First-principles data

r2SCAN+D3(BJ) predicts that F substituting for S (site 1 of 2) in TaS2 [R-3m] (1 in 16) has an a of 3.356 Å, a c lattice constant of 35.91 Å, an average distance from the dopant site to its 3 nearest neighbors of 2.336 Å and a volume change per atom of -0.410 %.
GGA-PBEsol predicts that the Ag-In compound Ag2In [I41/amd] has a near-Fermi-level density of states (DOS, window half-width ≈ 0.4 eV) of 0.288 states/eV per atom.
r²SCAN predicts that PtY8P3Te4 [R-3m] has an a of 8.331 Å and a c lattice constant of 21.05 Å.
r²SCAN predicts that a (110)-cut slab of titanium rhodium arsenide TiRhAs (~8 Å thick, indexed on the ordered crystal's axes) has a conduction band minimum below the vacuum level of 3.99 eV.
r2SCAN+SOC gives the (10-11) surface plane of zinc indium antimonide Zn2InSb2 [P-3m1] (13.4 Å thick film) a work function φ of 4.36 eV.
HSE gives chalcopyrite cadmium silicon arsenide [I-42d] an a of 5.916 Å and a c lattice constant of 10.95 Å. In the lab, it shows a = 5.884, c = 10.882 Å (chalcopyrite, 298 K).
HSE predicts that the (001) surface plane of thallium zinc fluoride Tl2ZnF4 [I4/mmm] (20.7 Å thick film) has a calculated bandgap of 5.00 eV.
r²SCAN predicts that S substituting for P in CuIn3P2Te2 [P-4m2] (1 in 8) has an a of 4.310 Å, a c lattice constant of 12.16 Å, an average distance from the dopant site to its 4 nearest neighbors of 2.658 Å and a volume change per atom of 1.024 %.
GGA-PBEsol gives a neutral Fe vacancy in Nb2FeB2 [P4/mbm] (30-atom cell, from the pure elements) an E_f of 2.28 eV.
mBEEF gives a Cr atom occupying a Ga lattice site (Cr_Ga) in cubic gallium(III) nitride (dopant: Cr, 3.7%) a net spin magnetisation per cell of 2.933 μB and a largest local spin magnetic moment μ_spin of 2.805 μB.
GGA-PBEsol predicts that a Fe atom occupying a Ni lattice site (Fe_Ni) in potassium palladium nickel hydride K2PdNiH6 [P-3m1] (1-in-6 replacement) has a near-Fermi-level density of states (DOS, window half-width ≈ 0.4 eV) of 0.154 states/eV per atom, an electron spin polarization in an energy window around E_F of -24.93 %, a net spin magnetisation per cell of 1.744 μB and a largest local spin magnetic moment μ_spin of 1.113 μB.
HSE gives the (110) surface of PtNiZn3 [C2/c] (8.2 Å film) a near-Fermi-level density of states (DOS, window half-width ≈ 0.2 eV) of 0.252 states/eV per atom.